Calculated properties

Q: What does HSE06+D3, of the electrons alone, at long wavelengths give for As₂Te₂Se (#166)?
A: The n_max − n_min is 2.562 and the refr. index is 5.204.

Task: estimate the r2SCAN, of the electrons alone, at long wavelengths result for Ca₃Li₂Ge₂Te₄Se₂ (#166).
Answer: n_max − n_min 0.488 and refr. index 3.046

Task: estimate the r2SCAN, of the electrons alone, at long wavelengths result for ScCaB₃O₇ (#4).
Answer: n_max − n_min 0.039 and refr. index 1.862

Task: estimate the HSEsol, of the electrons alone, at long wavelengths result for HfGeS₄ (#62).
Answer: n_max − n_min 0.282 and refr. index 2.259

Q: What does r2SCANh, of the electrons alone, at long wavelengths give for TaTiO₃N (#14)?
A: The n_max − n_min is 0.124 and the refr. index is 2.648.

Task: estimate the r2SCAN, of the electrons alone, at long wavelengths result for Lu2W3O12 (Pm).
Answer: n_max − n_min 0.070 and refr. index 1.569

Q: What does r2SCAN, of the electrons alone, at long wavelengths give for Li2ZnS2 (P3m1)?
A: The n_max − n_min is 0.039 and the refr. index is 2.169.

Task: estimate the B3LYP, of the electrons alone, at long wavelengths result for Al₂InAuPd₂Ti₃Li₂ (#156).
Answer: n_max − n_min 0.003 and refr. index 4.821